DFT results

| Crystal | Space group | Functional | Remark | Density of states within about 0.4 eV of the Fermi level [states/eV per atom] |
|---|---|---|---|---|
| CoNiP | P4/nmm, no. 129 | r2SCAN | doubtful: the average over energy may be far from the value at the Fermi level itself, and can even change the other way | 0.330 |